Calculations on intermetallic Ni5Sn (space group No. 12) with HSE06 yield a calculated band gap Eg of 0.00 eV.

With HSE06+D3, we obtain for CO2 (space group No. 166) (at a pressure of 3 GPa) a calculated band gap Eg of 8.60 eV.